formula  symmetry  case  functional  result
CrCo$_{2}$Ge  P4/mmm, #123  at 6 GPa  PBEsol+SOC  density of states within about 0.2 eV of the Fermi level 0.487 states/eV per atom; largest spin moment on one atom 2.049 μB; largest orbital moment on one atom, in size 0.020 μB
Zr$_{4}$Pd$_{5}$In  P4/mmm, #123  -  r²SCAN+D3(BJ)  density of states within about 0.2 eV of the Fermi level 0.916 states/eV per atom
Nb7Cu  I4/mmm  +3.6% shear strain between [001] and [100]  PBEsol  density of states within about 0.2 eV of the Fermi level 1.030 states/eV per atom; energy relative to the unstrained cell 3.455 meV/atom; shear stress 1.694 GPa
B2 PdAl  Pm-3m  +0.8% biaxial strain in the (001) plane  MS-PBEl  density of states within about 0.2 eV of the Fermi level 0.312 states/eV per atom; mean Fermi velocity 10.59 10⁵ m/s
PdCu$_{2}$Al  P4/mmm, #123  -  AM05  density of states within about 0.2 eV of the Fermi level 0.421 states/eV per atom; mean Fermi velocity 6.390 10⁵ m/s
FeCo$_{2}$Zn$_{3}$  Cmmm, #65  -  r²SCAN  density of states within about 0.2 eV of the Fermi level 0.522 states/eV per atom; spin polarisation near the Fermi level -48.06 %; largest spin moment on one atom 2.754 μB
NbW  Cmmm  -  PBEsol  density of states within about 0.2 eV of the Fermi level 0.616 states/eV per atom; mean Fermi velocity 7.589 10⁵ m/s
Y$_{3}$Zn$_{2}$Ga  P$\bar{3}$m1, #164  -  r²SCAN  density of states within about 0.2 eV of the Fermi level 0.731 states/eV per atom